| compound | symmetry | case | method | remark | result |
|---|---|---|---|---|---|
| silicon | P6_3/mmc | hexagonal-diamond structure, in tension along [0001], other stresses relaxed | DFT-r2SCAN | - | distance between the Si-Si neighbours that the load stretches most (at 0% tensile strain) 2.369 Å; distance between the Si-Si neighbours that the load stretches most (at 1% tensile strain) 2.385 Å; distance between the Si-Si neighbours that the load stretches most (at 2.5% tensile strain) 2.410 Å; distance between the Si-Si neighbours that the load stretches most (at 5% tensile strain) 2.455 Å; distance between the Si-Si neighbours that the load stretches most (at 7.5% tensile strain) 2.507 Å; distance between the Si-Si neighbours that the load stretches most (at 10% tensile strain) 2.564 Å |
| NbSi2 | P6222 | C40 structure, in shear on (0001) along [01-10], other stresses relaxed | DFT-r2SCAN | - | distance between the Si-Si neighbours that the load stretches most (at 0% shear strain) 2.557 Å; distance between the Si-Si neighbours that the load stretches most (at 1.4% shear strain) 2.563 Å; distance between the Si-Si neighbours that the load stretches most (at 3.5% shear strain) 2.574 Å; distance between the Si-Si neighbours that the load stretches most (at 7% shear strain) 2.596 Å; distance between the Si-Si neighbours that the load stretches most (at 10.5% shear strain) 2.625 Å; distance between the Si-Si neighbours that the load stretches most (at 14% shear strain) 2.661 Å |
| zirconium disilicide | Cmcm | C49 structure, axes c < a < b, in tension along [100], other stresses relaxed | DFT-r2SCAN | past the first instability in r2SCAN | distance between the Si-Si neighbours that the load stretches most (at 25% tensile strain) 2.894 Å |